DFT results

With DFT-PBEsol, we obtain for a (11-20)-cut slab of Sc4Pt2CuZn (thickness ≈ 9 Å, indexed as {110} in the underlying cubic cell, Au substituted for the outermost Cu) an average nearest-neighbor distance of 2.696 Å, a geometric thickness (center to center of the outermost atoms) of 7.159 Å and a distance from a substituent to the closest unsubstituted atom of the slab of 2.797 Å. With DFT-PBEsol, we obtain for a (010) film of TiCoAl4 (about 10 Å thick (on the ordered crystal's own axes), with Ge for the outermost Al) an average nearest-neighbor distance of 2.512 Å, a geometric thickness (center to center of the outermost atoms) of 8.253 Å and a distance from a substituent to the closest unsubstituted atom of the slab of 2.395 Å. Calculations on a (11-20)-oriented CaZrP2 surface (R3m) (film 3.8 angstroms in thickness) with DFT-r2SCAN yield an average nearest-neighbor distance of 2.537 Å, a film thickness t from the outermost nuclear positions of 2.285 Å and a separation of the closest pair of atoms of 2.473 Å. With DFT-PBEsol, we obtain for a (100) film of BaZrN2 (about 10 Å thick, with Ca for the outermost Ba) an average nearest-neighbor distance of 2.166 Å, a geometric thickness (center to center of the outermost atoms) of 8.180 Å and a distance from a substituent to the closest unsubstituted atom of the slab of 2.277 Å. With DFT-r2SCAN, we obtain for a (11-20)-oriented PdAl4Si surface (R-3m) (film 4.2 angstroms in thickness) an average nearest-neighbor distance of 2.486 Å, a film thickness t from the outermost nuclear positions of 2.519 Å and a separation of the closest pair of atoms of 2.430 Å. With DFT-HSE06, we obtain for a (001)-oriented BaTiO3 surface (C2/m) (film 18.1 angstroms in thickness) an average nearest-neighbor distance of 1.973 Å, a film thickness t from the outermost nuclear positions of 16.84 Å and a separation of the closest pair of atoms of 1.692 Å. Calculations on an atomically thin sheet of Sn3S5Se (P31m) (1L) with HSE06+D3 yield an average nearest-neighbor distance of 2.571 Å, a geometric thickness (center to center of the outermost atoms) of 3.053 Å and a cell parameter a of 6.363 Å. Calculations on a (10-10)-oriented URhIn surface (P-62m) (film 6.2 angstroms in thickness) with DFT-PBEsol yield an average nearest-neighbor distance of 2.645 Å, a film thickness t from the outermost nuclear positions of 4.788 Å and a separation of the closest pair of atoms of 2.476 Å.